{"compound": "cubic Cu (copper)", "space_group": "Fm-3m", "system": "[11-2]-oriented open step edge on the (111) face, not reconstructed, height of one monolayer", "method": "RPBE on rescaled PBEsol geometries", "remark": "the same calculation in r2SCAN+rVV10 missed its lab check", "step line energy normalized to that of the B step (close-packed, triangular microfacet)": 1.22, "E_step per unit length (extrapolated to L → ∞ from terrace widths L = 5.0–12.6 Å) [meV/Å]": 100.7}
{"compound": "a-Ta₂O₅ (4.7 OH/nm²)", "system": "reaction OH* + aniline → NHPh* + H2O, 1.27 nm² surface unit cell", "method": "r²SCAN+rVV10", "remark": "one patch of a glass that a learned potential made; the slab has a lower form", "newly formed Ta-N bond length in the product [angstrom]": 1.99}
{"compound": "monoclinic InGaZnO₄ (indium gallium zinc oxide)", "space_group": "P2/m", "system": "Va_In, Ga and Zn ordered in rows, charge -3, on the In site with 6 O at 2.15 to 2.21 Å, atom: In with 6 O at 2.06 to 2.32 Å, 3.2 Å from the defect", "method": "DFT-r2SCAN", "ground-state q_Bader(In) [e]": 1.93, "change in In Bader charge relative to the perfect crystal [e]": -0.01}
{"compound": "hydroxylated rutile SnO₂(110) with 4.7 terminal OH and 4.7 bridging OH per nm², with B₂H₆ adsorbed", "system": "molecularly adsorbed at 0.78 per nm²", "method": "r²SCAN+rVV10", "shortest adsorbate-surface H···H contact (non-bonded) [angstrom]": 2.08, "maximum change in B–H bond length upon adsorption [angstrom]": 0.004}
{"compound": "Si at the Mo/β-Si₃N₄ coincidence phase boundary, (110) plane of Mo against (0001) plane of β-Si₃N₄", "system": "interfacial solute density of one atom per 1.05 nm², 15:2 surface cells in coincidence at 19.5°, Si₃N₄ side strained by 3.6% and 1.5%", "method": "DFT-PBEsol", "remark": "not checked against measurements; an idealized interface, with no sites tried inside the Si3N4", "E_seg at the most favorable segregation site, relative to a substitutional site in bulk Mo (negative if bound) [eV]": -0.52}
{"compound": "SiH2(NMe2)2 adsorbed on Ru(0001), with a quarter layer of O in hcp hollows (2×2)", "system": "molecularly adsorbed at 0.99 per nm²", "method": "rev-vdW-DF2", "remark": "not checked against measurements; at best metastable, as a reacted form is lower in r2SCAN+rVV10; a bond of the surface opens", "E_ads (negative for stable adsorption) [eV]": -2.47}
{"compound": "Mo(110) clean surface", "system": "reaction C5H5* → C5H4* + H* (ligand's decomposition on a metal; following CpH → C5H5* + H), surface cell area 1.12 nm²", "method": "transition-state theory on RPBE//r²SCAN+rVV10", "log₁₀ of the first-order rate constant for barrier crossing at 100 °C, in s⁻¹": 3.3, "log₁₀ of the first-order rate constant for barrier crossing at 200 °C, in s⁻¹": 5.5, "log₁₀ of the first-order rate constant for barrier crossing at 300 °C, in s⁻¹": 6.9, "log₁₀ of the first-order rate constant for barrier crossing at 400 °C, in s⁻¹": 7.9}
{"compound": "the gas-phase dissociative electron attachment e⁻ + GeMeCl2 → GeCl2 + CH3⁻", "method": "B2GP-PLYP-D3(BJ)//ωB97X-D3(BJ)", "remark": "not checked against measurements", "minimum energy thermochemically required for the reaction at 0 K [eV]": 1.29}
{"compound": "Si dangling orbital (•Si≡Ge2O) in the near-interface region of HfO₂/SiO₂ on (001)-oriented Si₀.₇₅Ge₀.₂₅ strained to the Si lattice", "system": "0.4 Å into the Si0.75Ge0.25 from interface 4, the lower (001) face of Si0.75Ge0.25 against SiO2, total charge 0, reaction: Si• + H2 → Si-H + H", "method": "DFT-r2SCAN", "remark": "one path at one site in one model; the released atom ends up bonded, not free; only H's modes are counted; the same calculation in HSE06 missed its lab check", "ΔE_ZPE‡ (forward, H) [eV]": -0.152, "forward-barrier shift from zero-point motion with deuterium [eV]": -0.107, "ΔZPE‡_rev (H) [eV]": -0.164, "zero-point energy correction to the reverse barrier for deuterium [eV]": -0.116, "zero-point energy of the products minus that of the reactants, with hydrogen [eV]": 0.013, "reaction-energy shift from zero-point motion for ²H [eV]": 0.009}
{"compound": "monoclinic gallium sesquioxide", "system": "Mg_Ga, gallium site having 6 oxygen neighbours, mean distance 2.00 Å, excess of spin-up over spin-down worth 2 μB at charge +1 and 1 μB at charge 0, charge 0 relaxed to a metastable form", "method": "HISS + one-dimensional multiphonon theory with HSE06 coupling", "remark": "the carrier changes its orbital on the way; the host also self-traps holes; near or past the s-wave limit, so it only shows fast capture; such values missed their lab check badly, and real capture can be far faster", "hole-capture cross section of the 0 charge state at 300 K, direct multiphonon process [cm²]": 6.2e-15}
{"compound": "HfO₂(-111) (monoclinic, hydroxylated, 2.3 terminal OH nm⁻² + 2.3 bridging OH nm⁻²)", "system": "C atom (bonded to 3 F and C; one of 2 alike) of intact adsorbed hexafluoroacetylacetone (enol), coverage 0.76 × 10¹⁴ cm⁻²", "method": "PBEsol ΔSCF on r²SCAN+rVV10 geometries", "remark": "not checked against measurements; at best metastable, as a reacted form is lower; a bond of the surface opens", "C 1s core-electron binding energy shift (ΔCEBE) relative to isolated Hhfac (C attached to 3 F and C, bonds to non-H atoms of 1.34, 1.34, 1.34 and 1.52 Å) [eV]": -1.60}
{"compound": "Cu2O(100) with 5.6 bridging OH per nm² (a model of copper's native oxide)", "system": "reaction RuCpEt(CO)2 → Ru(C5H5)(CO)2* + Et* (RuCpEt(CO)2 = dicarbonyl(cyclopentadienyl)(ethyl)ruthenium), 1.43 nm² cell, gas at 10 Pa", "method": "transition-state theory on optB88-vdW//r²SCAN+rVV10", "remark": "r2SCAN+rVV10 missed its lab check on sticking probabilities; the path runs on past a lower product; the product can fall back, so it assumes a further step that takes 1 s; the saddle covers only part of the step; with estimated vibrations", "log10(r_net / s⁻¹) per site at 150 °C, competing reactions neglected": -19.3, "log10(r_net / s⁻¹) per site at 250 °C, competing reactions neglected": -18.4, "log10(r_net / s⁻¹) per site at 350 °C, competing reactions neglected": -17.8, "log10(r_net / s⁻¹) per site at 450 °C, competing reactions neglected": -17.4}
{"compound": "HfN", "space_group": "Fm-3m", "system": "interstitial Al", "method": "DFT-r2SCAN", "remark": "not checked against measurements; it pushes an atom of N off its site", "heat of solution of Al from bulk aluminum [eV]": 9.13}
{"compound": "one F atom filling a single Ni vacancy 4.0 Å beneath the Ni/Si-terminated (111) facet of NiSi", "system": "F relaxes to an off-site position, axes chosen so that b < a < c", "method": "RPBE on rescaled rev-vdW-DF2 geometries", "remark": "the same calculation in rev-vdW-DF2 missed its lab check on pure metals", "substitution energy with F referenced to HF(g) − ½ H₂(g) and Ni to ferromagnetic bulk Ni [eV]": 3.47}
{"compound": "reaction Ir(acac)(CO)2* → Ir(CH3C(O)CHC(CH2)O)(CO)2* + H* on Si-terminated IrSi(011) (axes b < a < c)", "system": "acac: acetylacetonate", "method": "harmonic transition-state theory on rev-vdW-DF2", "remark": "this method missed its lab check on barriers", "log10 kf(200 °C) in s⁻¹": 8.5, "log10 kf(300 °C) in s⁻¹": 9.1, "log10 kf(400 °C) in s⁻¹": 9.5, "log10 of the probability of reaction per surface impingement from the gas at 300 °C": 0.0}
{"compound": "TMS-functionalized α-cristobalite SiO₂(101) with 2.4 O-TMS and 2.4 OH per nm²", "system": "Si atom (in F3Si; bonded to 3 F, and to C of the surface) of reacted SiF4 (split into CH3F3Si (with CH3 from the slab, with no bond to the surface) and F (on Si)), coverage 0.61 × 10¹⁴ cm⁻²", "method": "r²SCAN+rVV10", "remark": "one of several forms of this termination; other products may be lower", "minimum Si–F bond length [angstrom]": 1.58, "longest Si–F bond length [angstrom]": 1.59, "bond length between adsorbate Si and surface C [angstrom]": 1.82, "height h above the top non-H atom of the adsorbate-free slab [angstrom]": 0.4}